Simulation summary

r2SCAN meta-GGA gives ordered PbS0.25Se0.5Te0.25 (Cmmm, orthorhombic) a shear modulus (Hill average) of 28.73 GPa, a Young's modulus (Hill average) of 72.38 GPa, a Poisson's ratio (Hill average) of 0.260, a longitudinal speed of sound in a polycrystal of 3.341 km/s and a transverse speed of sound in a polycrystal of 1.903 km/s.
PET-OMat-S (machine-learned potential) predicts that Ga2MgSe2Te2 (P1, triclinic) has a shear modulus (Hill average) of 16.47 GPa, a Young's modulus (Hill average) of 41.36 GPa, a Poisson's ratio (Hill average) of 0.256, a longitudinal speed of sound in a polycrystal of 3.312 km/s, a transverse speed of sound in a polycrystal of 1.897 km/s and an elastic Debye temperature of 202.2 K.
PET-MAD-S 1.6 (machine-learned potential) predicts that LaYCu2Ga2 (P-3m1) has a shear modulus (Hill average) of 28.27 GPa, a Young's modulus (Hill average) of 74.53 GPa, an elastic constant C11 of 126.4 GPa, an elastic constant C12 of 51.17 GPa, an elastic constant C13 of 51.71 GPa and an elastic constant C33 of 74.54 GPa.
DFT (PBEsol) gives CdF6RhTl (P312, trigonal) a shear modulus (Hill average) of 10.86 GPa, a Young's modulus (Hill average) of 29.42 GPa, an elastic constant C11 of 62.83 GPa, an elastic constant C12 of 41.06 GPa and an elastic constant C13 of 24.46 GPa.
PET-OMAD-S (machine-learned potential) predicts that InYAuAg (F-43m) has a shear modulus (Hill average) of 25.15 GPa, a Young's modulus (Hill average) of 69.10 GPa, an elastic constant C11 of 108.3 GPa, an elastic constant C12 of 82.86 GPa, an elastic constant C44 of 39.53 GPa and a Poisson's ratio (Hill average) of 0.374.
rigid-ion Morse (force field) gives Mg3ZnGe2O8 (P-3m1) a shear modulus (Hill average) of 36.31 GPa, a Young's modulus (Hill average) of 97.90 GPa, an elastic constant C11 of 133.8 GPa, an elastic constant C12 of 89.23 GPa, an elastic constant C13 of 61.39 GPa and an elastic constant C33 of 313.9 GPa.
PET-OMat-S (machine-learned potential) gives AsBr5Cs2 (I4mm, tetragonal) a shear modulus (Hill average) of 4.10 GPa, a Young's modulus (Hill average) of 10.39 GPa, an elastic constant C11 of 12.30 GPa, an elastic constant C12 of 4.30 GPa, an elastic constant C13 of 5.28 GPa and an elastic constant C33 of 13.02 GPa.
r2SCAN meta-GGA predicts that silicon diselenide (I-42d, tetragonal) has a shear modulus (Hill average) of 17.37 GPa, a Young's modulus (Hill average) of 42.22 GPa, an elastic constant C11 of 48.35 GPa, an elastic constant C12 of -1.21 GPa and an elastic constant C13 of 23.79 GPa.